DFT results

## Rb2NaFeBr6 (Fm-3m, cubic), with the lattice vectors of Cs2NaFeBr6
r2SCAN meta-GGA results
net moment: 0.5 μB/atom

## SrRuFeO6 (P-31c, trigonal), -4.5% equibiaxial strain in (0001), other strain components zero
HSE06 hybrid DFT results
net moment: 0.7 μB/atom

## BaMnSb2 (P4/nmm, tetragonal)
DFT-LDA results
net moment: 0.0 μB/atom

## CeSF (P63/mmc, hexagonal)
MS1 results
net moment: 0.3 μB/atom

## Co2Pd2Cu (I4mm, tetragonal)
DFT (PBEsol) results
net moment: 0.8 μB/atom

## MnCdZn2 (I4/mmm, tetragonal)
HSE06 hybrid DFT results
net moment: 0.0 μB/atom

## NbCu7 (Fm-3m, cubic)
MVS results
net moment: 0.2 μB/atom

## SmNiSi (I41md, tetragonal)
HISS results
net moment: 1.7 μB/atom

## NaFeCr2O8 (C2/m, monoclinic)
PBEsol+U results
net moment: 0.4 μB/atom

## CoNi3Ag2 (P3m1, trigonal)
r2SCAN meta-GGA results
net moment: 0.6 μB/atom

## CrPt5 (P4/mmm, tetragonal)
r2SCAN meta-GGA results
net moment: 0.4 μB/atom

## KGdTe2 (R-3m, rhombohedral)
r2SCAN meta-GGA results
net moment: 1.8 μB/atom

## CaCo2AsP (I4mm)
HISS results
net moment: 0.3 μB/atom

## MnPtSi2 (P21), spins ferromagnetic
DFT (PBEsol) results
net moment: 0.3 μB/atom

## PdNi5 (P-62m, hexagonal)
MS-B86bl results
net moment: 0.7 μB/atom

## FePtNi14 (Amm2, orthorhombic), under biaxial strain of -0.75% in the (100) plane
HSE06 hybrid DFT results
net moment: 0.9 μB/atom